First-principles data

When bulk SiO2 (quartz, P3121) is measured, the band gap is 9.0 eV (approximate). According to HSE06@PBE, the (0001) surface of alpha-quartz SiO2 (P3221) (14.7 Å film) has a calculated electronic band gap of 5.50 eV. At the DFT (PBE) level, Al incorporated on the Ge sublattice (site 1 of 2) in SnGeSiN4 (Pm) (1 out of 4) shows an a-axis lattice constant of 8.208 Å, a lattice parameter b of 3.145 Å, a c of 8.295 Å, a ⟨d⟩ from the doped site to its 4 NNs of 1.860 Å and a relative change in mean atomic volume of 0.255 %. According to SCAN, Ti incorporated on the vanadium sublattice in rock salt VC (1 out of 16) (remark: doubtful: it includes the strain energy of another functional's geometry) has a substitution energy E_sub of -0.94 eV. At the DFT (PBEsol) level, Cd5PbSe5Te (Cm) shows an average bond length from Se to its 3 closest atoms of 2.663 Å. According to PET-OMAD-S (machine-learned potential), In3NbN4 (Pm-3m) has an E_form of 0.03 eV per atom. At the DFT (PBEsol) level, FeNiHfTiO6 (R3) shows an E_form of -2.30 eV per atom. At the DFT (PBE) level, the (11-20) face of YLaO3 (P3m1) (3.8 Å thick film) shows an ionization potential of 4.38 eV. According to DFT (PBEsol), the (10-10) face of wurtzite AlP (P63mc) (13.4 Å thick film) has a surface energy γ of 0.87 J m⁻². According to r2SCAN+D3(BJ)-ATM, a freestanding sheet of HAlS2 has an electron affinity of 3.22 eV. According to PET-OMat-S (machine-learned potential), CoRh (P-6m2) has a V/N of 12.7 Å³ per atom. According to DFT (PBE), Hf2AsO2Cl (P21) has a V/N of 16.2 Å³ per atom. At the PET-OMAD-S+D3(BJ) (machine-learned potential) level, In2Ga3P5 (R3m) shows a V/N of 21.6 Å³ per atom.